SiH3(NiPr2) on amorphous HfO2 bearing 6.7 nm⁻² F, undissociated, 0.84 molecules/nm² by r²SCAN+rVV10 (remark: one small patch, and a learned potential made the glass; the surface is metastable, as it has a lower form) → shortest adsorbate–surface N–Hf distance 2.66 Å, largest change in Si–N bond distance upon adsorption 0.073 Å, largest change in C–N bond distance upon adsorption 0.062 Å, largest change in Si–H bond distance upon adsorption -0.017 Å